DFT results

| formula | symmetry | case | method | remark | work function [eV] |
|---|---|---|---|---|---|
| CoIrGe2 | Fm-3m | (110) surface plane, 6.3 Å film | optB86b-vdW+SOC | doubtful | 4.87 |
| Sn2Au3Pd2 | C2/m | (100) surface plane, 9.2 Å film | vdW-DF3-opt2 | - | 4.85 |
| AlRh2Sc3 | P4/mmm | (110) surface plane, 9.1 Å film | PBEsol | - | 4.00 |
| Pt3Co | Pmmm | (110) surface plane, 8.8 Å film | r²SCAN | - | 5.42 |